Q: What does HSE06 give for a neutral native tellurium interstitial in Cd3 S1 Se1 Te1 (Pm, No. 6) (24 atoms/cell)?
A: The calculated widest gap near the Fermi level is 1.237 eV and the calculated gap between filled and empty levels is 1.237 eV.

Q: What does HSE06 give for In1 Sc1 Se3 Zn1 (P2₁/m, No. 11)?
A: The calculated widest gap near the Fermi level is 1.536 eV and the calculated gap between filled and empty levels is 1.536 eV.

Q: What does HSE06 give for a sulfur-for-nitrogen substitution (3-fold site) in N6 Sr1 (Fddd, No. 70) (1-in-36 replacement) (remark: doubtful: the cell isn't fully relaxed)?
A: The calculated widest gap near the Fermi level is 2.608 eV, the calculated gap between filled and empty levels is 2.608 eV, the net spin moment of the cell is 1 μB and the largest spin moment on one atom is 0.194 μB.

Task: estimate the r2SCAN result for Pb7 S4 Se3 (P1, No. 1).
Answer: calculated widest gap near the Fermi level 0.499 eV and calculated gap between filled and empty levels 0.499 eV